Within r2SCAN, a substitutional Ge impurity at the C site (site 3 of 3) in Ta6C3N [R3, No. 146] (1/12 substitution) is found to have a N(E) within ~0.4 eV of EF of 0.362 states/eV per atom.
CrMnCoSi [F-43m] was studied in PBEsol (remark: doubtful), where its N(E) within ~0.4 eV of EF equals 0.475 states/eV per atom, its spin polarisation in the vicinity of the Fermi level equals 48.51 % and its maximum local spin moment equals 2.411 Bohr magnetons.
Within r2SCAN-L, Ti2N [P-3m1, No. 164] is found to have a N(E) within ~0.4 eV of EF of 0.792 states/eV per atom.
Within HISS, Hf3SnN2 [P6_3/mmc, No. 194] is found to have a N(E) within ~0.4 eV of EF of 0.221 states/eV per atom.
Within r2SCAN, Mo substituting for Ti in L12 TiIr3 [Pm-3m] (1 in 8) is found to have a N(E) within ~0.4 eV of EF of 0.624 states/eV per atom.
Mg2ScAu4Al [R-3m] was studied in PBEsol, where its N(E) within ~0.4 eV of EF equals 0.377 states/eV per atom.
Within LDA, a substitutional Fe impurity at the Mn site in W2MnB2 [P4/mbm, No. 127] (1/6 substitution) (remark: not the ground state) is found to have a N(E) within ~0.4 eV of EF of 0.607 states/eV per atom, a spin polarisation in the vicinity of the Fermi level of 13.46 %, a total spin magnetic moment of the cell of 10.64 Bohr magnetons and a maximum local spin moment of 1.625 Bohr magnetons.
A neutral O interstitial in Rb2Sc2Bi2Se [I4/mmm] (35-atom cell) was studied in PBEsol, where its N(E) within ~0.4 eV of EF equals 0.257 states/eV per atom.
Within r2SCAN, neutral H at an interstitial site in Pt9NiSi5 [I-4m2, No. 119] (30 atoms/cell) (remark: doubtful) is found to have a N(E) within ~0.4 eV of EF of 0.297 states/eV per atom.
Within HSE06, a substitutional Cd impurity at the In site in HgInCl [I4/mmm, No. 139] (1/10 substitution) is found to have a N(E) within ~0.4 eV of EF of 0.110 states/eV per atom.
Ca2Ru3O8 [C2/m] was studied in PBEsol, where its N(E) within ~0.4 eV of EF equals 0.624 states/eV per atom, its spin polarisation in the vicinity of the Fermi level equals -13.63 % and its maximum local spin moment equals 0.327 Bohr magnetons.
Within HSE03, a substitutional Re impurity at the Mo site (next to 2 Mo and 6 Ta) in TaMo2 [P-3m1, No. 164] (1/24 substitution) is found to have a N(E) within ~0.4 eV of EF of 0.458 states/eV per atom.
Within LDA, V2AlGa2 [P1, No. 1] is found to have a N(E) within ~0.4 eV of EF of 0.537 states/eV per atom.
A substitutional Nb impurity at the Ta site (site 2 of 3) in Ta5Rh [P4/mmm, No. 123] (1/20 substitution) was studied in AM05, where its N(E) within ~0.4 eV of EF equals 0.841 states/eV per atom.
A neutral Ni vacancy in Fe8Pt3Ni [Pmmm, No. 47] (48 atoms/cell) was studied in r2SCAN+rVV10, where its N(E) within ~0.4 eV of EF equals 0.652 states/eV per atom, its spin polarisation in the vicinity of the Fermi level equals -64.53 %, its total spin magnetic moment of the cell equals 103.2 Bohr magnetons and its maximum local spin moment equals 3.187 Bohr magnetons.
A neutral Ge interstitial in SnGeSi4 [P-3m1] (36-atom cell) was studied in revTPSS, where its N(E) within ~0.4 eV of EF equals 0.149 states/eV per atom.
A substitutional S impurity at the Se site (3-fold site) in Sb8Se3 [C2/m, No. 12] (1/9 substitution) was studied in r2SCAN+D3(BJ), where its N(E) within ~0.4 eV of EF equals 0.148 states/eV per atom.
Within HISS, a neutral Sn-on-Ga antisite defect in Y5Ga2Sn [Fmmm, No. 69] (32 atoms/cell) is found to have a N(E) within ~0.4 eV of EF of 0.629 states/eV per atom.
Within r2SCAN, Chevrel-phase SrMo6S8 (remark: doubtful: the cell's symmetry or starting geometry may have kept it from a lower structure) is found to have a N(E) within ~0.4 eV of EF of 0.502 states/eV per atom.
Within rev-vdW-DF2, a neutral Ru-on-Sc antisite in ScRuPtSn [I-4m2] (32-atom cell) is found to have a N(E) within ~0.4 eV of EF of 0.423 states/eV per atom.
A neutral Y-on-Pt antisite defect (next to 8 Pt and 4 Y) in YCrPt6 [P4/mmm, No. 123] (32 atoms/cell) was studied in PBEsol, where its N(E) within ~0.4 eV of EF equals 0.846 states/eV per atom, its spin polarisation in the vicinity of the Fermi level equals 49.76 %, its total spin magnetic moment of the cell equals 9.961 Bohr magnetons and its maximum local spin moment equals 2.679 Bohr magnetons.
TiBiAl2O6 [R3] was studied in BEEF-vdW, where its N(E) within ~0.4 eV of EF equals 0.379 states/eV per atom, its spin polarisation in the vicinity of the Fermi level equals 99.23 % and its maximum local spin moment equals 0.872 Bohr magnetons.
Ti5V7 [P-3m1] was studied in r2SCAN, where its N(E) within ~0.4 eV of EF equals 1.921 states/eV per atom.
Within r2SCAN, a neutral Ge vacancy (site 2 of 2) in Si4C3Ge [Pm, No. 6] (32 atoms/cell) is found to have a N(E) within ~0.4 eV of EF of 0.104 states/eV per atom.
YPd9In2 [P4/mmm, No. 123] was studied in HISS, where its N(E) within ~0.4 eV of EF equals 0.329 states/eV per atom.
A substitutional Ag impurity at the Rh site (site 2 of 5) in MoFeRh14 [P4/mmm, No. 123] (1/28 substitution) was studied in r2SCAN+rVV10, where its N(E) within ~0.4 eV of EF equals 1.022 states/eV per atom, its spin polarisation in the vicinity of the Fermi level equals 1.05 %, its total spin magnetic moment of the cell equals 6.918 Bohr magnetons and its maximum local spin moment equals 3.409 Bohr magnetons.
A neutral Sr vacancy in SrAg2Si2 [I4/mmm, No. 139] (25 atoms/cell) was studied in rSCAN, where its N(E) within ~0.4 eV of EF equals 0.349 states/eV per atom.
Within PBEsol, Sr2MgRh4Ge3 [P-4m2] is found to have a N(E) within ~0.4 eV of EF of 0.428 states/eV per atom.
Within optB86b-vdW, a substitutional As impurity at the Se site (site 2 of 3) in Hf4S3Se3Te2 [Cm, No. 8] (1/6 substitution) is found to have a N(E) within ~0.4 eV of EF of 0.202 states/eV per atom.
YSc6Se7S [P-4m2, No. 115] (middle dopant–dopant configuration) was studied in r2SCAN, where its N(E) within ~0.4 eV of EF equals 0.494 states/eV per atom.
Within PBEsol, a substitutional Cd impurity at the Mn site (site 1 of 2) in MnNi5 [Fmmm, No. 69] (1/8 substitution) (remark: doubtful: it relaxed to a cell whose proportions differ from the given one's by over 8%) is found to have a N(E) within ~0.4 eV of EF of 1.382 states/eV per atom, a spin polarisation in the vicinity of the Fermi level of -43.99 %, a total spin magnetic moment of the cell of 14.17 Bohr magnetons and a maximum local spin moment of 2.803 Bohr magnetons.
Within PBEsol, ScPtGa [P-62m, No. 189] is found to have a N(E) within ~0.4 eV of EF of 0.563 states/eV per atom, a Voigt–Reuss–Hill shear modulus of 50.80 GPa, a VRH Young's modulus of 135.7 GPa, an elastic tensor component C11 of 228.9 GPa, an elastic tensor component C12 of 106.1 GPa and an elastic tensor component C13 of 116.7 GPa.